Computed values

TiP-type zirconium monoarsenide (P6_3/mmc, hexagonal), Va_As⁰ (site 2 of 2), in the arsenic-rich limit, using a cell of 32 atoms by PET-MAD-S 1.6 (machine-learned potential) -> defect formation energy 3.9 eV
Ag3In (Cmmm), neutral Ag-on-In antisite, under +0.5% of biaxial strain in the (110) plane, 32-atom cell, In-rich by PET-OMat-S (machine-learned potential) -> defect formation energy 0.1 eV
SnGe3O8 (Immm), neutral Ge vacancy (site 2 of 2), 36-atom cell, from the pure elements by DFT (PBE) (remark: doubtful: it includes the strain energy of another functional's geometry) -> defect formation energy 11.1 eV
MgCd2ZnO4 (R3m), neutral Cd vacancy (site 2 of 2), 32-atom cell, from the pure elements by MACE-MPA-0+D3(BJ) (machine-learned potential) -> defect formation energy 4.2 eV
C5 Hf8 (R-3m, rhombohedral), Va_C⁰ (site 3 of 3), in the carbon-rich limit, using a cell of 26 atoms by DFT (r2SCAN) -> defect formation energy 2.6 eV
boron subphosphide (B6P) (R-3m, rhombohedral), Va_B⁰ (next to 5 B and 1 P), in the phosphorus-rich limit, using a cell of 28 atoms by DFT (PBEsol) -> defect formation energy 4.6 eV
Cs3 Nb1 O8 (I-42m, tetragonal), Va_Cs⁰ (8-fold site), relative to the pure elements, supercell of 48 atoms by MACE-MPA-0 (machine-learned potential) -> defect formation energy 2.8 eV
spinel cadmium indate, In_i⁰, relative to the pure elements, supercell of 28 atoms by SevenNet-0+D3(BJ) (machine-learned potential) -> defect formation energy 2.7 eV